Calculated properties

Calculations on the (110) surface plane of Zn2SnSiP4 [I-4] (outermost layer ZnSnP2, subsurface P and, on the other side, outermost layer P, subsurface ZnSi) with r²SCAN yield an averaged surface energy E_surf of 0.89 J/m², an energy of the lowest unoccupied surface state below the CBM of 0.61 eV and an average of the principal surface stresses (mean of both faces, tension positive) of 0.6 N/m. With r²SCAN, we obtain for the (001) surface plane of Ca4InGe4 [C2/c] (outermost layer In, subsurface Ca and, on the other side, outermost layer Ca, subsurface Ca and Ge) an averaged surface energy E_surf of 0.88 J/m² and an average of the principal surface stresses (mean of both faces, tension positive) of 0.5 N/m. Calculations on substitutional S on the O site (SO) in ZnO with HSE yield a μ_spin(q = 0) of 0 Bohr magnetons. Calculations on substitutional Li on the Hg site (LiHg) in Mg3HgTe4 [P-43m] (in the growth that favours it most) with r2SCAN+rVV10 with HSE06 band edges (remark: further charges may be stable) yield a defect formation enthalpy with the Fermi energy at midgap of 0.41 eV.